Simulation summary

Zr5CuZn4 intermetallic (P4/mmm); r2SCAN meta-GGA; colour parameter L* 79; a* coordinate in CIELAB color space -1; CIELAB b* 3; chroma (C*ab) 3
MgNbNi2 (P4/mmm); r2SCAN meta-GGA; colour parameter L* 78; a* coordinate in CIELAB color space 6; CIELAB b* 5; chroma (C*ab) 7
hafnium aluminum carbide (Hf3Al3C5) (P63/mmc); r2SCAN meta-GGA; colour parameter L* 61; a* coordinate in CIELAB color space 16; CIELAB b* 4; chroma (C*ab) 16
titanium tantalum germanide (Ti3Ta3Ge4) (Amm2); r2SCAN meta-GGA; colour parameter L* 76; a* coordinate in CIELAB color space 1; CIELAB b* 3; chroma (C*ab) 3
SrZrPt2Ga2 (P-3m1); r2SCAN meta-GGA; colour parameter L* 72; a* coordinate in CIELAB color space -3; CIELAB b* -7; chroma (C*ab) 7
Ti2PtCu intermetallic (P4/mmm); r2SCAN meta-GGA; colour parameter L* 77; a* coordinate in CIELAB color space 3; CIELAB b* 5; chroma (C*ab) 5
Sc6GeSi2Se3 (C2/m); r2SCAN meta-GGA; colour parameter L* 70; a* coordinate in CIELAB color space 2; CIELAB b* 3; chroma (C*ab) 4
Pt2TiSi (Cmcm); r2SCAN meta-GGA; colour parameter L* 80; a* coordinate in CIELAB color space -1; CIELAB b* 2; chroma (C*ab) 2